DFT results

formula & space group & system & method & remark & result & measured \\
\hline
CaAuZnGa2 & No. 44 & neutral Au on the Ga site (4-fold site), 25-atom simulation cell & r²SCAN+SOC & - & electronic DOS in a window of about ±0.4 eV centered on the Fermi energy 0.376 states/eV per atom & - \\
AlSb & No. 136 & - & DFT (PBEsol) & - & average electron effective mass 0.22 m0 & AlSb (F-43m): electron mass = 0.3 m_e (approximate) \\
WAlO4 & No. 65 & (1 0 0)-oriented surface, slab thickness = 12.7 Å & WC & doubtful: it includes the strain energy of another functional's geometry & surface energy per unit area 2.35 J m⁻² & - \\
Y4SbAsSe2 & No. 10 & - & r²SCAN+SOC & - & electronic DOS in a window of about ±0.4 eV centered on the Fermi energy 0.357 states/eV per atom & - \\
In4AlP2As3 & Cm & neutral Al-on-P antisite (next to 1 Al and 3 In), 30-atom cell, from the pure elements & DFT (PBEsol) & doubtful & ΔE_f 2.80 eV & - \\
SrNb2O6 & No. 55 & - & SevenNet-0 (machine-learned potential) & - & formation energy from the elements -2.79 eV atom⁻¹ & - \\
RbAlS2 & No. 40 & (1 1 0)-oriented surface, slab thickness = 10.5 Å & N12 & - & EA 2.37 eV & - \\
C14 YRu2 & - & (10-10)-oriented surface, slab thickness = 9.0 Å & HSE06 hybrid DFT & - & WF 2.98 eV & - \\